DFT (r2SCAN) gives C on Si's site next to interstitial C in 4H-SiC (P63mc) (in its lowest form at each charge) (remark: the spin is unsure; not checked against measurements) an Ω_rel at q = 0 of 1.5 Å3, a strain derivative of the formation energy in charge state 0 under tensile biaxial strain in the (001) plane of -15 meV/%, a strain sensitivity of the defect formation energy under [100] uniaxial tensile stress, signed minimum over orientations (q = 0) of -79 meV/% and a strain derivative of the defect formation energy for uniaxial stress along [100] (tensile strain positive), charge state 0, maximum over defect orientations of 140 meV/%.
DD-r²SCAN predicts that the Sr-Sr pair (Sr_{La}–Sr_{La}) in rhombohedral lanthanum aluminate (ground-state configuration in each charge state) (remark: rough, as the host's stress is far from linear; the pair may not be bound; not checked against measurements) has a relaxation volume at charge -2, Fermi level at the top of the valence band of 0.8 Å3, a relaxation volume for q = -2, EF at the CBM of 3.5 Å3, a strain derivative of the defect formation energy, dE_f/dε, for biaxial tension in the (001) plane, q = -2, EF at the VBM of 18 meV/%, a lowest slope of formation energy vs. tensile strain among defect orientations, uniaxial stress along [100], charge -2, Fermi level at the valence band maximum of -8 meV/% and a formation energy change per unit tensile strain under [100] uniaxial stress, highest value over orientations, q = -2, EF at the valence band maximum of 14 meV/%.
DD-r²SCAN predicts that Sr on Hf's site next to interstitial H in monoclinic HfO2 (P21/c) (in its lowest form at each charge) (remark: the pair may not be bound; not checked against measurements) has a relaxation volume at charge -3, Fermi level at the top of the valence band of 19.3 Å3, a relaxation volume for q = -3, EF at the CBM of 15.6 Å3, a strain derivative of the defect formation energy, dE_f/dε, for biaxial tension in the (001) plane, q = -3, EF at the VBM of -304 meV/% and a formation energy strain slope, uniaxial tension ∥ [100], q = -3, EF − E_VBM = 0 of -203 meV/%.
hybrid DFT (HSE06) predicts that the F-Ga pair (F_{O}–Ga_{Al}) in α-alumina (R-3c, #167) (ground-state configuration in each charge state) (remark: not checked against measurements) has a relaxation volume at charge +1, Fermi level at the top of the valence band of 4.4 Å3, a relaxation volume for q = +1, EF at the CBM of 12.6 Å3, a strain derivative of the defect formation energy, dE_f/dε, for biaxial tension in the (001) plane, q = +1, EF at the VBM of -36 meV/%, a lowest slope of formation energy vs. tensile strain among defect orientations, uniaxial stress along [100], charge +1, Fermi level at the valence band maximum of -40 meV/% and a formation energy change per unit tensile strain under [100] uniaxial stress, highest value over orientations, q = +1, EF at the valence band maximum of 2 meV/%.